Calculated properties

Q: What does B2GP-PLYP-D3(BJ)//ωB97X-D3(BJ) give for the gas-phase dissociation SiPhF2 → SiF2 + Ph (remark: not checked against measurements)?
A: The bond dissociation energy at 0 K is 2.28 eV.

Task: estimate the r2SCAN+rVV10 result for acetylacetone (enol) adsorbed on α-quartz SiO2(0001) with 9.7 geminal silanols per nm² (coverage 0.70 per nm², intact) (remark: this method missed its lab check).
Answer: adsorption energy (negative if bound) -0.67 eV

Q: What does ωB97M-V//ωB97X-D3(BJ) give for the gas-phase dissociative electron attachment e⁻ + GeH(NMe2)2 → GeH(NMe2)⁻ + NMe2 (remark: not checked against measurements)?
A: The thermochemical onset at 0 K is 0.97 eV.

Q: What does DFT (LDA) give for HfO$_{2}$:Si (Pca2₁, Si on 9.38% of cation sites) (zero stress, single Hf$_{29}$Si$_{3}$O$_{64}$ SQS, single domain, axis 1 ∥ long axis, axis 3 ∥ P (fluorite reference)) (remark: not checked against measurements)?
A: The effective piezoelectric coefficient d33,f of a clamped film along c is -8.65 pm/V.

Task: estimate the r2SCAN on r2SCAN+rVV10 geometries result for reacted XeF2 (split into Xe (with no bond to the surface) and 2 × F (on Si)) on 2×1-reconstructed Si(100) slab with both atoms of every dimer singly Cl-terminated (θ = 0.85 nm⁻²) (remark: other products may be lower).
Answer: vacuum level with the adsorbate relative to that of the adsorbate-free surface -0.03 eV

Q: What does HSE06 ΔSCF on r2SCAN+rVV10 geometries give for a C atom (in C2H7InNO; bonded to 3 H and N; one of 2 alike) of the adsorbed product of the step O-In(NMe2)2* + H2O → O-In(NMe2)(OH)* + HNMe2 (earlier: In(NMe2)3 monomer binds at O-H and loses NMe2 as HNMe2) on a-InGaZnO$_{4}$ with OH coverage of 6.9 nm⁻² (θ = 0.86 nm⁻²) (remark: not checked against measurements; one small patch, and a learned potential made the glass; the surface is metastable, as it has a lower form; the product may have lower forms)?
A: The core-level C 1s binding-energy shift (relative to C bonded to 3 H and N in gaseous In(NMe2)3) is -0.13 eV.

Task: estimate the r2SCAN on HSE06 geometries result for substitutional Ni on the Si site ($\mathrm{Ni_{Si}}$) in 4H-carborundum in P6$_{3}$mc, hexagonal (4H polytype, charge +1, spin 1/2, on the hexagonal site of Si, about Cs symmetry, nucleus: C with 4 Si at 1.88 to 1.89 Å, 4.74 Å from the atom with the most spin, mean of 2 alike).
Answer: spin-up minus spin-down electron count in the atom's Voronoi cell 0.016 electrons

Q: What does r2SCAN+rVV10//rev-vdW-DF2 give for the reaction W((CH3)3CN)(N(CH3)2)* → W(N(CH3)2)* + (CH3)3CN* on Si-terminated tetragonal WSi2(112) (remark: the same calculation in rev-vdW-DF2 missed its lab check)?
A: The forward barrier E$_{a}$,fwd, referenced to the adsorbed reactant is 1.75 eV.

Q: What does CCSD(T)//ωB97X-D3(BJ) give for I-atom loss on electron ionization of gaseous GaHI$_{2}$ (products: GaHI⁺ + I + 2 e⁻) (remark: not checked against measurements)?
A: The thermochemical onset at 0 K is 10.16 eV.

Task: estimate the RPBE//rev-vdW-DF2 result for Co overlayer of adatoms on Si-terminated CoSi$_{2}$(111) (cell cross-section 1.12 nm^2) (remark: not checked against measurements; the surface itself rearranges; at best metastable in rev-vdW-DF2; lies above a mixture of thinner and denser layers in rev-vdW-DF2; may include the slab's own magnetism).
Answer: average formation energy per adsorbate at a coverage of 13.5 nm⁻², relative to bulk Co 0.25 eV and average formation energy per adsorbate at a coverage of 16.1 nm⁻², relative to bulk Co 0.26 eV

Task: estimate the B3LYP-D4/C-PCM result for the first transition state in the aqueous oxidation of the Si-Ge bond of SiH2(GeH3)-GeH3 (a cluster model of SiGe) by H2O2 with F⁻ (3 further explicit waters, etchant at 1 mol/L, its parts already together, multistep oxidation; at this point: Si-O forms and H transfer).
Answer: Si–Ge distance to the leaving group 2.473 angstrom, modulus of the imaginary frequency ω$_{i}$ 135 cm⁻¹, bond-forming Si–O distance 2.135 angstrom and ∠(incoming group···central atom–leaving group) 172 °

Q: What does DFT-r2SCAN give for an O atom (bonded to 2 In, 1 Ga and 1 Zn; 3.86 Å from the defect) at an O vacancy (charge +2; the missing O was bonded to 4 In; nearest metals In at 2.2 Å, In at 2.4 Å, In at 2.4 Å, In at 2.4 Å and Zn at 3.6 Å) in amorphous indium gallium zinc oxide with an atomic ratio of In:Ga:Zn = 5:1:3 (remark: not checked against measurements; a learned potential made the glass; without the cell's charged background, about 0.2 eV higher per unit of positive charge; with the core hole its sign may differ)?
A: The O 1s binding energy shift without final-state effects, relative to the O average in the defect-free film is 0.27 eV and the initial-state O 1s core-level binding energy shift relative to the same atom in the defect-free structure is 0.19 eV.